Simulation summary

Q: What does r²SCAN give for orthorhombic Be₂PN₃ [Cmc2₁, no. 36] (temperature: 300)?
A: The lattice thermal conductivity in its best direction at 300 K by the Boltzmann equation in r2SCAN is 136.38 W/(m K), the mean lattice thermal conductivity with one isotope of each element at 300 K by the Boltzmann equation in r2SCAN is 115.28 W/(m K), the share of the heat-carrying phonons' scattering that is by four-phonon collisions at 300 K by the Boltzmann equation in r2SCAN is 2.8 %, the free path beyond which half of the heat is carried at 300 K by the Boltzmann equation in r2SCAN is 135.5 nm, the lattice thermal conductivity along a at 300 K by the Boltzmann equation in r2SCAN is 97.76 W/(m K) and the lattice thermal conductivity along b at 300 K by the Boltzmann equation in r2SCAN is 111.07 W/(m K).

Q: What does r²SCAN give for orthorhombic GaBa₂KO₄ [Pnma, no. 62] (temperature: 300)?
A: The lattice thermal conductivity in its best direction at 300 K by the Boltzmann equation in r2SCAN is 1.53 W/(m K), the mean lattice thermal conductivity with one isotope of each element at 300 K by the Boltzmann equation in r2SCAN is 1.45 W/(m K), the share of the heat-carrying phonons' scattering that is by four-phonon collisions at 300 K by the Boltzmann equation in r2SCAN is 14.0 %, the free path beyond which half of the heat is carried at 300 K by the Boltzmann equation in r2SCAN is 15.1 nm, the lattice thermal conductivity along a at 300 K by the Boltzmann equation in r2SCAN is 1.46 W/(m K) and the lattice thermal conductivity along b at 300 K by the Boltzmann equation in r2SCAN is 1.53 W/(m K).

Q: What does r²SCAN give for rhombohedral ZrBa₄O₆ [R3̄c, no. 167]?
A: The lattice thermal conductivity in its best direction at 300 K by the Boltzmann equation in r2SCAN is 2.69 W/(m K).

Task: estimate the r²SCAN result for CdSiSb2 [I-42d] (temperature: 300).
Answer: lattice thermal conductivity in its best direction at 300 K by the Boltzmann equation in r2SCAN 6.31 W/(m K), mean lattice thermal conductivity with one isotope of each element at 300 K by the Boltzmann equation in r2SCAN 6.23 W/(m K), share of the heat-carrying phonons' scattering that is by four-phonon collisions at 300 K by the Boltzmann equation in r2SCAN 18.4 %, free path beyond which half of the heat is carried at 300 K by the Boltzmann equation in r2SCAN 187.1 nm, lattice thermal conductivity along a at 300 K by the Boltzmann equation in r2SCAN 6.31 W/(m K) and lattice thermal conductivity along b at 300 K by the Boltzmann equation in r2SCAN 6.31 W/(m K)